Crystal & Symmetry & System & Method & Remark & Result & measured \\
\hline
BaBi2O4 & P-1, no. 2 & - & r2SCAN+rVV10 with the gap of HSE06, with independent particles & - & film k at 193 nm 1.26; real part of the film's complex refractive index at 193 nm 2.25 & - \\
LaCuZnP2 & P2/m, no. 10 & - & DFT (r2SCAN) & - & calculated min. direct gap 0.48 eV & - \\
triclinic WO3 & P-1 & - & DFT (r2SCAN) & - & bulk modulus 42 GPa & WO3 (P21/c): bulk modulus 27 GPa \\
Mg5Sc2O8 & I4/mmm & - & hybrid DFT (HSE06) & - & calculated min. direct gap 4.86 eV & - \\
Cs2CdGeI6 & Fm-3m, no. 225 & - & DFT (r2SCAN) & - & bulk modulus 21 GPa & - \\
Na3SnCl7 & Cm & - & r2SCAN+rVV10 & - & bulk modulus 10 GPa & - \\
Sc4AsSe3 & P-3m1, no. 164 & spin-orbit: if heavy & DFT (r2SCAN) & - & line resistivity at 8 nm linewidth and 300 K (square cross-section, r2SCAN with any spin-orbit coupling correction) 40.5 μΩ cm & - \\
K2ZnSiS4 & C2/c, no. 15 & - & hybrid DFT (HSE06) & - & calculated min. direct gap 4.28 eV; crystallographic density Dx 2.32 g/cm^3; formation energy ΔEcp relative to the most competing phases 9 meV/atom & - \\
stannous metaphosphate (SnP2O6) & R-3, no. 148 & - & DFT (r2SCAN) & - & bulk modulus 58 GPa & - \\
InAl2BiSb2 & Imm2 & - & hybrid DFT (HSE06) & - & calculated min. direct gap 0.81 eV & - \\
V2Fe4GeSi & Pmmm, no. 47 & - & DFT (r2SCAN) & - & average volume per atom 12.2 Å³/atom & - \\
Ni3Be4Si2 & R3m & (0001) surface, no spin & DFT (PBEsol) & - & γ_surf 1.67 J/m^2 & - \\
La4InO3 & P6_3/mmc, no. 194 & - & DFT (r2SCAN) & - & width of the hyperbolic energy window 0.00 eV; chroma C* 12; CIELAB L* 77; colour coordinate a* 1; b* value 12; lowest principal plasma energy 1.80 eV & - \\
SmPN2 & Pmmn, no. 59 & - & DFT (r2SCAN) & 4f moments left out & net spin moment 0.00 μ_B/atom & - \\
mercury titanate (HgTiO3) & R3c, no. 161 & - & DFT (r2SCAN) & - & high-frequency dielectric constant 6.97; lowest zone-center optical phonon frequency 65 cm⁻¹; highest optical phonon frequency for q → 0 including the nonanalytic term 769 cm⁻¹ & - \\
IrGe2 & Fm-3m & - & G₀W₀@r2SCAN & - & hot-electron lifetime at 2 eV (G0W0) 12.9 fs; G₀W₀ IMFP for 2 eV electrons 10.6 nm; G₀W₀ IMFP for 5 eV electrons 1.9 nm; hot-hole lifetime at 2 eV (G0W0) 7.4 fs; G0W0 hole inelastic mean free path at 2 eV 3.1 nm & - \\